First-principles data

Task: estimate the PBE result for SrPbBiTaO₆ (Amm2, #38) (Amm2 ordering, 0% unlike pairs) (remark: doubtful: it includes the strain energy of another functional's geometry).
Answer: energy relative to the Amm2 order with 100% unlike pairs -3.898 meV/atom